Simulation summary

Calculations on a gold-for-magnesium substitution (AuMg) in rock salt MgO (charge +1, spin 1, about Oh symmetry, nucleus: Mg with 6 O at 2.06 to 2.10 Å, 4.26 Å from the atom with the most spin, mean of 6 alike) with HSE06 hybrid DFT yield a magnesium-25 quadrupole coupling constant eQV_zz/h of 0.32 MHz, a spin density integrated over the atom's Voronoi cell of 0.009 electrons, a N$_s$↑ − N$_s$↓ in the atom's PAW sphere of 0.001 electrons, a local p-channel spin population (PAW-sphere projection) of 0.002 electrons and an atomic d spin population ρ$_d$ (PAW sphere) of 0.001 electrons.